ScI adsorbate on the Al₃Sc(111) slab with mixed Al–Sc termination and a pre-existing Al adlayer of 13.8 atoms/nm², 1.16 nm² cell; rev-vdW-DF2; d_min(Sc–Al), adsorbate Sc to surface Al: 2.73 Å; d_min(I–Al), adsorbate I to surface Al: 3.12 Å; length of the Sc–I bond in the adsorbed state: 2.77 Å